First-principles data

Calculations on XeF₂ adsorbate on non-crystalline HfO₂ with an areal density of 6.7 OH groups per nm² (molecular adsorbate, areal density 0.84 nm⁻²) with r2SCAN+rVV10 (remark: one small patch, and a learned potential made the glass; at best metastable, as a reacted form is lower in r2SCAN+rVV10) yield a shortest adsorbate–surface F–Hf distance of 2.46 Å, a length of the shortest O-H···F H-bond, measured from the surface H atom to the acceptor of 1.93 Å and a largest Δd(Xe-F) on adsorption of 0.049 Å.
With r2SCAN, we obtain for the Σ43 (761)[-111] symmetric tilt grain boundary in fcc Ir (remark: not checked against measurements; may depend on the cell's size) a work of separation of 4.64 J/m2.
Calculations on AlHBr₂* → AlHBr* + Br* on the Al-terminated Al₃Ta(110) surface with r2SCAN+rVV10//rev-vdW-DF2 (remark: the same calculation in rev-vdW-DF2 missed its lab check) yield an activation energy from the adsorbed reactant of 0.74 eV and an E_TS relative to the gas-phase reactant of -1.81 eV.
Calculations on a Ga atom (bonded to 5 O; 3.30 Å from the defect) at interstitial H (charge +1; as a hydroxyl; nearest metals In at 2.5 Å, Ga at 2.7 Å, In at 2.7 Å, In at 2.8 Å and In at 3.1 Å) in amorphous multicomponent oxide with In, Ga and Zn cations in a mole ratio of 2:1:1 with HSE06 on r2SCAN geometries (remark: such values missed their lab check; a learned potential made the glass) yield a ⁷¹Ga quadrupole coupling C_Q (eQV_zz/h) of 14.3 MHz.
Calculations on H₂S on amorphous SiO₂ with fluorine at 4.1 per nm² (molecular adsorbate, areal density 0.69 nm⁻²) with r2SCAN+rVV10 (remark: one small patch, and a learned potential made the glass; the surface is metastable, as it has a lower form) yield a surface deformation energy of 0.01 eV, a molecular deformation energy on adsorption of 0.00 eV, an interaction energy of the deformed adsorbate and surface of -0.30 eV, a nonlocal correlation contribution to the adsorption energy (dispersion) of -0.18 eV, an adsorption-induced change in zero-point energy of 0.05 eV and a highest harmonic vibrational frequency of the adsorbate of 2710 cm^-1.
Calculations on a vacant molybdenum site in free-standing monolayer MoS₂ (2H polytype) with both in-plane lattice constants expanded by 2% with HSE06 (remark: may be a broken-symmetry spin state; such sites, shapes and spins missed their lab check) yield a μ_spin, net, at charge +1 of 1 μB and a μ_spin, net, at charge -2 of 0.0 μB.
With optB88-vdW//rev-vdW-DF2, we obtain for Rh(CH2CHCH2)3 adsorbed on Rh(211) (remark: the same calculation in rev-vdW-DF2 missed its lab check on binding energies; some starts fell apart, so it may be short-lived) an adsorption Gibbs free energy ΔG_ads(T, p) at T = 200 °C and p = 10 Pa, harmonic approximation of -2.89 eV, an adsorption Gibbs free energy ΔG_ads(T, p) at T = 300 °C and p = 10 Pa, harmonic approximation of -2.60 eV and an adsorption Gibbs free energy ΔG_ads(T, p) at T = 400 °C and p = 10 Pa, harmonic approximation of -2.31 eV.
Calculations on YRh2Si2 (I4/mmm) ((110) top surface, current in that plane and perpendicular to [1-10], single crystal with fully diffuse surfaces) with r2SCAN + a Boltzmann size-effect model (remark: not checked against measurements; its bulk resistivity comes from a calculation that missed its lab check) yield a thin-film resistivity at 295 K and 5 nm thickness of 19.6 μΩ-cm, a thin-film resistivity at 295 K and 10 nm thickness of 15.9 μΩ-cm and a thin-film resistivity at 295 K and 20 nm thickness of 13.9 μΩ-cm.
Calculations on Cu in place of one Co atom 1.9 Å below the ferromagnetic Co(0001) surface with RPBE on rescaled rev-vdW-DF2 geometries (remark: the same calculation in rev-vdW-DF2 missed its lab check on pure metals) yield a substitution energy of Cu for Co relative to solid Cu and ferromagnetic bulk Co of 0.55 eV and an E_segr from a like site at 4.0 Å depth to this site (negative if exothermic) of 0.10 eV.
With CCSD(T)//PBE0-D3(BJ), we obtain for the gas-phase reaction BiF3 + NH3 → BiF2(NH2) + HF (remark: not checked against measurements) a reaction enthalpy at 298 K of 49.6 kJ mol⁻¹.
Calculations on the reaction Pb(CH3)* + F* → Pb vacancy + PbF(CH3)(g) at a top Pb atom (originally bonded to 7 F) on β-PbF2(111) (1.35 nm² cell) with ωB97M-V//r2SCAN+rVV10 (remark: not checked against measurements; the vacancy's form may be peculiar to r2SCAN+rVV10) yield a desorption energy (E_des) of the etch product of 2.11 eV.
With ωB97M-V//ωB97X-D3(BJ), we obtain for dissociative electron attachment to gas-phase NH₂I yielding I⁻ and NH₂ (remark: not checked against measurements) a thermochemical threshold at 0 K of -1.17 eV.
With transition-state theory on r2SCAN+rVV10, we obtain for the reaction Si-H* + MoO2Cl2 → Si-MoO2Cl* + HCl (ligand exchange on a hydrogen-ended surface) on Si(110), with one H on each top Si atom (cell cross-section 1.25 nm² parallel to the surface) (remark: not checked against measurements) a log10 r (r in s⁻¹ per free site), from the gas phase at 1 Torr and 100 °C of -19.0, a log10 r (r in s⁻¹ per free site), from the gas phase at 1 Torr and 200 °C of -14.7, a log10 r (r in s⁻¹ per free site), from the gas phase at 1 Torr and 300 °C of -12.0, a log10 r (r in s⁻¹ per free site), from the gas phase at 1 Torr and 400 °C of -10.0, a common logarithm of the rate constant in s⁻¹ for the adsorbed reactant to cross the barrier at 100 °C of -11.2 and a common logarithm of the rate constant in s⁻¹ for the adsorbed reactant to cross the barrier at 200 °C of -6.2.
Calculations on N diffusing outward at the Ru(0001) surface (1.7 N atoms/nm², from the lowest-energy site at a depth of 2.15–4.3 Å to the lowest-energy site within 2.15 Å below the surface) with r2SCAN+rVV10 on rescaled rev-vdW-DF2 geometries yield a ZPE-uncorrected overall barrier of 1.71 eV.
Calculations on the reaction N-H* + Hf(NMe2)4 → N-Hf(NMe2)3* + HNMe2 (Hf(NMe2)4 = tetrakis(dimethylamido)hafnium) at a full inhibitor layer of HCOOH (bound by HCOOH + NH2* → CHO2* + NH3; 4.3 per nm²), less one molecule per cell, on amorphous Si₃N₄ film surface with NH₂ and NH site densities of 4.3 and 4.3 nm⁻², respectively (cell footprint 1.16 nm²) with ωB97M-V//r2SCAN+rVV10 (remark: not checked against measurements; its edge-sharing tetrahedra may be unusually reactive; one patch of a glass that a learned potential made; the slab has a lower form) yield a reaction energy to the adsorbed products, relative to the separated reactants of -1.25 eV.
With r2SCAN with a full core hole, we obtain for an O atom (neighbours In at 2.14 Å (which has 6 O), In at 2.21 Å (6 O), In at 2.31 Å (6 O), In at 2.31 Å (6 O)) in a-In₂O₃ (quenched, defect-free, sample ID 3, 1 eV broadening applied, energy calibrant: measured ZnO peak) (remark: such values missed their lab check; a learned potential made the glass) an O K-edge XANES onset energy at σ = 0.25 Mb of 531.26 eV, an intensity-weighted mean energy of the O K-edge absorption (528–548 eV) of 538.14 eV, an O K-edge XANES peak energy (peak 1 of 3) of 532.9 eV, an O K-edge photoabsorption peak location (no. 2 of 3) of 537.4 eV and a hν at O K-edge XAS peak 3 of 3 of 542.7 eV.